DFT results

Co (P6_3/mmc, No. 194), [-12-10]-oriented step edge, as found on vicinal surfaces inclined toward (0001), on the (10-11) face, vicinal surface: (20-23), unreconstructed, step height: one layer, terrace width: 10.0 Å, terrace termination: short d_12, edge termination: 2nd lowest PBEsol energy, min. CN: 7 (Co)
functional: r2SCAN+rVV10 on rescaled PBEsol geometries
remark: such dipoles came out smaller than the few measured ones
dipole moment per step-edge period μ_step (positive for a work function decrease): 0.082 D